First-principles data

Al2Nb4MoW5 (space group Cm) / DFT-PBEsol / density of states within about 0.4 eV of the Fermi level: 0.737 states/eV per atom / shear modulus (Hill average): 72.99 GPa / Young's modulus (Hill average): 197.8 GPa / highest zone-centre vibration of the computed cell: 333.2 cm⁻¹ / energy of mixing from AlNb2Mo3 and AlNb2W3 in the Cmmm structure: 4.986 meV/atom / Poisson's ratio (Hill average): 0.355
FeRuIr6 (space group No. 65) / DFT-HSE06 (remark: not the ground state) / density of states within about 0.4 eV of the Fermi level: 0.574 states/eV per atom / spin polarisation near the Fermi level: -2.07 % / largest spin moment on one atom: 3.649 μB
NbWMoO9 (space group P3m1) / r2SCAN-L / density of states within about 0.4 eV of the Fermi level: 0.431 states/eV per atom / largest spin moment on one atom: 0.000 μB
HfZr2C2 (space group No. 12) / DFT-PBEsol (remark: doubtful: it relaxed to a cell whose proportions differ from the given one's by over 8%) / density of states within about 0.4 eV of the Fermi level: 0.440 states/eV per atom
τ-MnAl (space group P4/mmm) / r2SCAN+SOC / density of states within about 0.4 eV of the Fermi level: 0.527 states/eV per atom / largest spin moment on one atom: 2.840 μB / largest orbital moment on one atom, in size: 0.013 μB [experiment: MnAl (τ, P4/mmm): ordered moment 1.94 μB (for Mn)]
CoCu5 (space group No. 10) / TM / density of states within about 0.4 eV of the Fermi level: 0.627 states/eV per atom / spin polarisation near the Fermi level: -48.37 % / largest spin moment on one atom: 1.522 μB
Fe3GaSi2 (space group P6/mmm), -1.6% biaxial strain in the (0001) plane / DFT-PBEsol / density of states within about 0.4 eV of the Fermi level: 0.489 states/eV per atom / highest zone-centre vibration of the computed cell: 490.4 cm⁻¹ / largest spin moment on one atom: 1.501 μB / energy relative to the unstrained cell: 9.185 meV/atom / mean in-plane stress, positive in tension: -7.433 GPa
SrAuCuSi2 (space group No. 22) / vdW-DF3-opt2 / density of states within about 0.4 eV of the Fermi level: 0.326 states/eV per atom
ZrTaSi2 (space group No. 26) / DFT (LDA) / density of states within about 0.4 eV of the Fermi level: 0.443 states/eV per atom
MgP (space group P-62m) / DFT (LDA) / density of states within about 0.4 eV of the Fermi level: 0.206 states/eV per atom
Ti4Cr4C3N (space group I4mm) / r2SCAN+rVV10 / density of states within about 0.4 eV of the Fermi level: 0.382 states/eV per atom / energy of mixing from TiCrN and TiCrC in the P4/nmm structure: -6.015 meV/atom
Ta6C5 (space group No. 12), -1% biaxial strain in the (001) plane / DFT-r2SCAN / density of states within about 0.4 eV of the Fermi level: 0.304 states/eV per atom / energy relative to the unstrained cell: 4.017 meV/atom / mean in-plane stress, positive in tension: -5.559 GPa
FeIn2 (space group No. 69), on the lattice of FeSn2 / DFT-HSE06 / density of states within about 0.4 eV of the Fermi level: 0.330 states/eV per atom / largest spin moment on one atom: 2.938 μB
Re4S5Se3 (space group No. 156) / r2SCAN+D3(BJ) / density of states within about 0.4 eV of the Fermi level: 0.823 states/eV per atom
TaNb3Se2 (space group No. 99) / r2SCAN+D3(BJ) / density of states within about 0.4 eV of the Fermi level: 0.533 states/eV per atom
CaAg3Au2 (space group Imm2) / r2SCAN-L / density of states within about 0.4 eV of the Fermi level: 0.378 states/eV per atom / energy of mixing from CaAu5 and CaAg5 in the F-43m structure: -46.83 meV/atom